Calculated properties

## ordered SnS₀.₅Se₀.₅ [Amm2], fixed Pb₂SSe cell
rev-vdW-DF2 results
electron band mass: 0.14 m₀